DFT results

uncovered Ru(0001) surface, etch step CCl4(g) → CCl3 (on 2 Ru) + Cl (on 3 Ru), where the CCl3 is held only through its Cl, with no bond from its C to the surface (CCl4 breaking its C-Cl bond), periodic surface cell, 1.01 nm² in area; RPBE//r2SCAN+rVV10 (remark: not checked against measurements; a far lower form of the product probably exists); ΔE_rxn (separated reactants → product): -0.83 eV
step from cyclo[C(CHC)CHCHCHCHCH]* and O* (initial state) to cyclo[C(CC)CHCHCHCHCH]* and OH* (final state) on the Mo(111) facet; rev-vdW-DF2 (remark: not checked against measurements); reaction energy at infinite separation of the adsorbed species: 0.50 eV